r²SCAN+rVV10 run on monoclinic C10H14ClNO3 (P2_1, no. 4) finished: absolute value of the nuclear quadrupole coupling constant of chlorine = 7.09 MHz, highest-frequency Cl NQR line = 3.90 MHz
r²SCAN run on orthorhombic Y4NS3 (Cmmm, no. 65) finished: elastic tensor component C11 = 189 GPa, elastic tensor component C12 = 41.7 GPa, elastic tensor component C13 = 88.3 GPa, elastic tensor component C22 = 236 GPa, elastic tensor component C23 = 34.3 GPa, elastic tensor component C33 = 202 GPa
r²SCAN run on YMg2ZnSn2 (Pmc21) finished: Bader partial charge averaged over Y sites = 1.56 e, Bader partial charge averaged over Mg sites = 1.44 e, Bader partial charge averaged over Zn sites = -0.24 e, Bader partial charge averaged over Sn sites = -2.10 e
r²SCAN+rVV10 run on Tl2POF5 (I4mm) finished: CBM effective mass = 0.59 m0
r²SCAN run on tetragonal Ga3ZnNi12 (P4/mmm, no. 123) finished: V_zz(Zn) = 0.34 ×10²¹ V/m², η_Q(Zn) = 0.00, absolute value of the nuclear quadrupole coupling constant of zinc = 1.00 MHz, highest-frequency Zn NQR line = 0.300 MHz
r²SCAN+rVV10 run on tetragonal BeK3Cl5 (I4/mcm, no. 140) finished: theoretical E_g = 5.97 eV
r²SCAN+U run on triclinic CoMgO3 (P-1, no. 2) finished: B/G ratio = 1.84, longitudinal sound velocity v_L = 8.26 km s⁻¹, transverse elastic wave velocity v_t = 4.64 km s⁻¹, average sound velocity = 5.16 km s⁻¹, Debye temp. = 729 K, glass limit of κ_lat = 2.2 W/(m·K)
r²SCAN+rVV10 run on monoclinic C5H7Br2ClN2O (P2_1/c, no. 14) finished: absolute value of the nuclear quadrupole coupling constant of chlorine = 3.06 MHz, highest-frequency Cl NQR line = 1.67 MHz